{"compound": "five-coordinate site of ScF3(100)", "system": "top Sc atom (originally bonded to 5 F) carrying 2 acnac (the surface has 2 F fewer; acnac = 4-iminopent-2-en-2-olate), lateral cell area of 1.62 nm²", "method": "r²SCAN+rVV10", "remark": "a state may be metastable; includes a rearrangement of the surface", "Bader charge on Sc [e]": 2.24, "overall QTAIM (Bader) charge of the ligands [e]": -1.25, "outward displacement of the Sc atom [Å]": 0.10, "bond length from the Sc atom to its nearest bonded surface atom [Å]": 1.98, "residual coordination number of the Sc atom to the surface": 4}